Calculated properties

crystal	case	method	remark	result
loss of one Cl atom from adsorbed SiClF$_2$ to the surface, forming SiF$_2$* and Cl*, on Si-terminated TaSi$_2$(10$\bar{1}$2)	-	harmonic transition-state theory on optB88-vdW//rev-vdW-DF2	the same calculation in rev-vdW-DF2 missed its lab check on barriers	log10 of the forward rate constant in s⁻¹ (200 °C) 9.3; log10 of the forward rate constant in s⁻¹ (300 °C) 9.9; log10 of the forward rate constant in s⁻¹ (400 °C) 10.2; log10 of the backward rate constant in s⁻¹ (300 °C, per site at unit coverages) 9.2
the reaction CHNH2* → CHNH* + H* on Co(0001)	-	harmonic transition-state theory on r2SCAN+rVV10//rev-vdW-DF2	the same calculation in rev-vdW-DF2 missed its lab check on barriers	log10 of the forward rate constant in s⁻¹ (200 °C) 4.2; log10 of the forward rate constant in s⁻¹ (300 °C) 5.7; log10 of the forward rate constant in s⁻¹ (400 °C) 6.8; log10 of the backward rate constant in s⁻¹ (300 °C, per site at unit coverages) -1.2
reaction TiCp2* + H* → Ti(Cp)* + CpH* on Al-terminated Al3Ti(110)	-	harmonic transition-state theory on RPBE//rev-vdW-DF2	a bond is so stretched that an adsorbate may be little more than its pieces; a lower path, on which other bonds change too, may exist; the barrier may be far too high, as the path may not begin at the reactant's lowest pose; the path may not begin at the reactant's pose; DFT didn't follow the whole path	log10 of the forward rate constant in s⁻¹ (200 °C, per site at unit coverages) 5.1; log10 of the forward rate constant in s⁻¹ (300 °C, per site at unit coverages) 6.4; log10 of the forward rate constant in s⁻¹ (400 °C, per site at unit coverages) 7.3
reaction Ti(Cp)* → Ti(cyclo[CCHCHCHCH])* + H* on N/Ti-terminated TiN(100)	-	harmonic transition-state theory on r2SCAN+rVV10//rev-vdW-DF2	the same calculation in rev-vdW-DF2 missed its lab check on barriers	log10 of the forward rate constant in s⁻¹ (200 °C) -1.7; log10 of the forward rate constant in s⁻¹ (300 °C) 0.7; log10 of the forward rate constant in s⁻¹ (400 °C) 2.4; log10 of the backward rate constant in s⁻¹ (300 °C, per site at unit coverages) 6.4
loss of one H atom from adsorbed CH$_3$CH(CH$_3$)CHC(CH$_3$)CH$_3$ to the Ru(10$\bar{1}$1) surface, leaving CH$_3$C(CH$_3$)CHC(CH$_3$)CH$_3$* and H*	-	harmonic transition-state theory on optB88-vdW//rev-vdW-DF2	the same calculation in rev-vdW-DF2 missed its lab check on barriers	log10 of the forward rate constant in s⁻¹ (200 °C) 11.0; log10 of the forward rate constant in s⁻¹ (300 °C) 11.3; log10 of the forward rate constant in s⁻¹ (400 °C) 11.5; log10 of the backward rate constant in s⁻¹ (300 °C, per site at unit coverages) 7.5; log10 of the reaction probability per collision from the gas (300 °C) 0.0
decomposition of adsorbed CCCH$_2$CH(O)CC to adsorbed CCCH$_2$CHO and adsorbed C2 on the W(110) surface	-	harmonic transition-state theory on rev-vdW-DF2	this method missed its lab check on barriers; the barrier may be too low, as DFT didn't follow the whole path	log10 of the forward rate constant in s⁻¹ (200 °C) 6.8; log10 of the forward rate constant in s⁻¹ (300 °C) 8.0; log10 of the forward rate constant in s⁻¹ (400 °C) 8.9; log10 of the backward rate constant in s⁻¹ (300 °C, per site at unit coverages) 4.7
reaction Cu(dmap)2* → Cu(CH3N(CH3)CH2CH(CH2)O)(dmap)* + H* on Al-terminated θ-CuAl2(001) precovered with 1.1 dmap per nm²	1.83 nm² cell, dmap: 1-dimethylamino-2-propoxide	harmonic transition-state theory on optB88-vdW//rev-vdW-DF2	the same calculation in rev-vdW-DF2 missed its lab check on clean surfaces' barriers; the surface itself rearranges; may be too fast, as any rise to the separated fragments isn't counted	log10 of the forward rate constant in s⁻¹ (200 °C) -4.4; log10 of the forward rate constant in s⁻¹ (300 °C) -1.4; log10 of the forward rate constant in s⁻¹ (400 °C) 0.8; log10 of the reaction probability per collision from the gas (300 °C, if the layer doesn't block it) 0.0
reaction Mo(EtCp)2* → Mo(cyclo[C(CH2CH2)CHCHCHCH])(EtCp)* + H* on Mo(110)	-	harmonic transition-state theory on rev-vdW-DF2	this method missed its lab check on barriers	log10 of the forward rate constant in s⁻¹ (200 °C) 6.2; log10 of the forward rate constant in s⁻¹ (300 °C) 7.3; log10 of the forward rate constant in s⁻¹ (400 °C) 8.1; log10 of the backward rate constant in s⁻¹ (300 °C, per site at unit coverages) 2.9
loss of one H atom from adsorbed CHCHC to the Rh(111) surface, leaving CCHC* and H*, at a CH$_3$C precoverage of 4.0 per nm²	surface cell area 1.01 nm²	harmonic transition-state theory on optB88-vdW//rev-vdW-DF2	the same calculation in rev-vdW-DF2 missed its lab check on clean surfaces' barriers	log10 of the forward rate constant in s⁻¹ (200 °C) 6.3; log10 of the forward rate constant in s⁻¹ (300 °C) 7.5; log10 of the forward rate constant in s⁻¹ (400 °C) 8.3; log10 of the backward rate constant in s⁻¹ (300 °C, per site at unit coverages) 7.8
O$_2$* → 2 O* step over Ir(111) with ethylcyclopentadienyl (EtCp) preadsorbed at 1.2 ligands/nm²	surface cell area 1.61 nm²	harmonic transition-state theory on RPBE//rev-vdW-DF2	-	log10 of the forward rate constant in s⁻¹ (200 °C) 11.0; log10 of the forward rate constant in s⁻¹ (300 °C) 11.4; log10 of the forward rate constant in s⁻¹ (400 °C) 11.6; log10 of the backward rate constant in s⁻¹ (300 °C, per site at unit coverages) -5.9
elementary step CH$_3$C* + O* → CH$_2$C* + OH* on Ni(111)	-	harmonic transition-state theory on RPBE//rev-vdW-DF2	-	log10 of the forward rate constant in s⁻¹ (200 °C, per site at unit coverages) -1.3; log10 of the forward rate constant in s⁻¹ (300 °C, per site at unit coverages) 1.2; log10 of the forward rate constant in s⁻¹ (400 °C, per site at unit coverages) 2.9; log10 of the backward rate constant in s⁻¹ (300 °C, per site at unit coverages) 6.6
Ta(NH$_3$)Cl$_5$* → Ta(HCl)(NH$_2$)Cl$_4$* on the N-terminated ε-TaN(10$\bar{1}$1) surface	-	harmonic transition-state theory on RPBE//rev-vdW-DF2	only an estimate, as no saddle converged	log10 of the forward rate constant in s⁻¹ (200 °C) -7.0; log10 of the forward rate constant in s⁻¹ (300 °C) -3.1; log10 of the forward rate constant in s⁻¹ (400 °C) -0.6; log10 of the backward rate constant in s⁻¹ (300 °C) 13.1